[r2SCAN] Rh4RbO8 [C2/m]: nearest neighbours (Rh–O) = 1.94 Å, nearest neighbours (Rb–O) = 2.97 Å
[r2SCAN] CrAu6Ga [Fmmm]: nearest neighbours (Au–Ga) = 2.78 Å, nearest neighbours (Cr–Au) = 2.78 Å, nearest neighbours (Au–Au) = 2.85 Å